Within r2SCAN+rVV10, Na(111) on bcc W(111), coincidence cell 4 is found to have a work of interfacial separation of 1.51 J/m^2, a closest atomic contact across the interface of 2.99 Å and a work function of Na minus that of W of -1.57 eV.
LaCuO3(11-20) on TaMoN(001) was studied in r2SCAN+rVV10, where its work of interfacial separation equals 3.77 J/m^2, its closest atomic contact across the interface equals 1.89 Å and its work function of LaCuO3 minus that of TaMoN equals 3.23 eV.
monoclinic Al2O3(100) on AlInN2(100) [wurtzite (11-20)] was studied in r2SCAN+rVV10, where its work of interfacial separation equals 0.899 J/m^2, its closest atomic contact across the interface equals 1.97 Å and its interface dipole Δ equals -0.982 eV.
Within r2SCAN+rVV10, Fm-3m LuS(100) on P4/mmm TiAl(001) is found to have a work of interfacial separation of 2.14 J/m^2, a closest atomic contact across the interface of 2.56 Å and a work function of LuS minus that of TiAl of -2.30 eV.
Within r2SCAN+rVV10, P-4m2 AlGaAs2(001) [zincblende (100)] on Pnma YCuS2(100) is found to have a work of interfacial separation of 0.626 J/m^2, a closest atomic contact across the interface of 2.48 Å and an interface dipole Δ of 0.171 eV.
BaSiN2(010) on CaMg2Bi2(10-11) was studied in r2SCAN+rVV10, where its work of interfacial separation equals 0.780 J/m^2, its closest atomic contact across the interface equals 2.09 Å and its interface dipole Δ equals -3.06 eV.
Within r2SCAN+rVV10, P63mc AlN(11-20) on R-3m KDyS2(10-14) is found to have a work of interfacial separation of 0.875 J/m^2, a closest atomic contact across the interface of 2.33 Å and an interface dipole Δ of 0.831 eV.
Within r2SCAN+rVV10, Cu2SiSe3(010) on Rb2O(110) is found to have a work of interfacial separation of 1.19 J/m^2, a closest atomic contact across the interface of 1.58 Å and an interface dipole Δ of 2.41 eV.
Within r2SCAN+rVV10, an Os(0001) coating on MgWO4(010) (remark: this method failed a lab check: a work of adhesion's change between two substrates) is found to have a work of separation (WoS) of 0.960 J/m^2, a work of adhesion W_ad (at most 2γ_metal) of 0.959 J/m^2 and a wetting angle θ of 137 degrees.
P-3m1 MgAl2C2(0001) on I4/mmm Pr2O2Te(101) was studied in r2SCAN+rVV10, where its work of interfacial separation equals 0.791 J/m^2, its closest atomic contact across the interface equals 1.82 Å and its interface dipole Δ equals 1.70 eV.
Within r2SCAN+rVV10, Si(100) on PtS(110), coincidence cell 2 is found to have a work of interfacial separation of 2.17 J/m^2, a closest atomic contact across the interface of 2.23 Å and an interface dipole Δ of -0.471 eV.
Within r2SCAN+rVV10, P4/nmm BaHBr(001) on I-42d AgInSe2(101) is found to have a work of interfacial separation of 0.220 J/m^2, a closest atomic contact across the interface of 2.85 Å and an interface dipole Δ of -0.0723 eV.